First-principles data

[PBEsol] monoclinic Au₃SiF₇ [Cm, monoclinic]: d_avg (Au site to first-shell neighbours) = 2.617 Å